amorphous In2O3, In atom (bonded to 6 O; 2.92 Å from the defect) at an O vacancy holding two H (charge 0; as two H on metals; the missing O was bonded to 4 In; nearest metals In at 2.0 Å, In at 2.2 Å, In at 2.3 Å, In at 2.4 Å and In at 3.3 Å) by r2SCAN (remark: such values missed their lab check, which had only other elements; a learned potential made the glass) -> ¹¹⁵In C_Q 200 MHz, η_Q 0.24
amorphous 3:2:1 indium-gallium-zinc oxide, In atom (bonded to 5 O at 2.08 to 2.20 Å), quenched, defect-free, sample ID 3 by HSE06 on r2SCAN geometries (remark: such values missed their lab check, which had only other elements; a learned potential made the glass) -> ¹¹⁵In C_Q 234 MHz
indium zinc oxide (amorphous, 2 In per 1 Zn), In atom (bonded to 6 O; 3.11 Å from the defect) at interstitial H (charge -1; as H on metal; nearest metals In at 1.9 Å, In at 1.9 Å, In at 2.5 Å, In at 3.1 Å and In at 3.4 Å) by LAK on r2SCAN geometries (remark: such values missed their lab check, which had only other elements; a learned potential made the glass; the structure isn't a minimum in HSE06; usually not the lowest form at this charge; includes a lasting rearrangement of the glass) -> ¹¹⁵In C_Q 191 MHz
indium gallium oxide (amorphous, 2 In per 1 Ga), In atom (neighbours O at 2.09, 2.14, 2.14, 2.19, 2.30 and 2.49 Å; nearest metal Ga at 3.25 Å; 2.03 Å from the defect) at an O vacancy (charge +2; the missing O was bonded to 2 In and 1 Ga; nearest metals In at 2.0 Å, In at 2.1 Å, Ga at 2.4 Å, In at 2.9 Å and Ga at 3.4 Å) by r2SCAN (remark: such values missed their lab check, which had only other elements; a learned potential made the glass; includes a lasting rearrangement of the glass) -> ¹¹⁵In C_Q -237 MHz, η_Q 0.73
amorphous 10:1:1 indium-gallium-zinc oxide, In atom (bonded to 5 O; 3.38 Å from the defect) at interstitial H (charge +1; as a hydroxyl; nearest metals In at 2.6 Å, Ga at 2.7 Å, In at 2.7 Å, In at 3.3 Å and In at 3.4 Å) by HSE06 on r2SCAN geometries (remark: such values missed their lab check, which had only other elements; a learned potential made the glass; includes a lasting rearrangement of the glass) -> ¹¹⁵In C_Q 201 MHz
indium zinc oxide (amorphous, 5 In per 1 Zn), In atom (bonded to 5 O at 2.07 to 2.29 Å), quenched, defect-free, sample ID 4 by r2SCAN (remark: such values missed their lab check, which had only other elements; a learned potential made the glass; the sign means little, as η is near 1) -> ¹¹⁵In C_Q -136 MHz, η_Q 0.93
amorphous 2:3:1 indium-gallium-zinc oxide, In atom (bonded to 5 O at 2.05 to 2.11 Å), quenched, defect-free, sample ID 6 by r2SCAN (remark: such values missed their lab check, which had only other elements; a learned potential made the glass) -> ¹¹⁵In C_Q 201 MHz, η_Q 0.46
amorphous In-Ga-Zn oxide (In:Ga:Zn = 3:1:1), In atom (bonded to 6 O; 4.00 Å from the defect) at an O vacancy holding two H (charge 0; as two H on metals; the missing O was bonded to 3 In and 1 Zn; nearest metals In at 2.1 Å, In at 2.1 Å, Zn at 2.3 Å, In at 2.5 Å and Zn at 2.9 Å) by r2SCAN (remark: such values missed their lab check, which had only other elements; a learned potential made the glass) -> ¹¹⁵In C_Q -407 MHz, η_Q 0.07
indium gallium oxide (amorphous, 1 In per 2 Ga), In atom (bonded to 5 O; 3.90 Å from the defect) at an O vacancy (charge 0; the missing O was bonded to 2 In and 1 Ga; nearest metals Ga at 1.4 Å, In at 2.1 Å, In at 2.5 Å, Ga at 2.9 Å and Ga at 3.3 Å) by LAK on r2SCAN geometries (remark: such values missed their lab check, which had only other elements; a learned potential made the glass; the sign means little, as η is near 1) -> ¹¹⁵In C_Q -177 MHz
indium zinc oxide (amorphous, 1 In per 2 Zn), In atom (bonded to 5 O at 2.08 to 2.25 Å), quenched, defect-free, sample ID 5 by r2SCAN (remark: such values missed their lab check, which had only other elements; a learned potential made the glass) -> ¹¹⁵In C_Q 245 MHz, η_Q 0.77
a-InGaZnO4 cooled at a rate of 3 × 10¹² K/s, In atom (bonded to 5 O; 2.63 Å from the defect) at interstitial H (charge -1; as a hydroxyl; nearest metals Ga at 2.3 Å, Zn at 2.4 Å, Zn at 2.5 Å, Zn at 2.6 Å and In at 2.6 Å) by LAK on r2SCAN geometries (remark: such values missed their lab check, which had only other elements; a learned potential made the glass; it may ionize in a larger cell; metals trap two of the electrons, and in HSE06 such forms are almost never as stable as charge +1) -> ¹¹⁵In C_Q -215 MHz
indium gallium oxide (amorphous, 3 In per 1 Ga), In atom (bonded to 5 O; 3.56 Å from the defect) at an O vacancy holding one H (charge +1; as H on metal; the missing O was bonded to 4 In; nearest metals In at 2.2 Å, In at 2.3 Å, In at 2.3 Å, In at 2.4 Å and In at 3.6 Å) by r2SCAN (remark: such values missed their lab check, which had only other elements; a learned potential made the glass) -> ¹¹⁵In C_Q -393 MHz, η_Q 0.43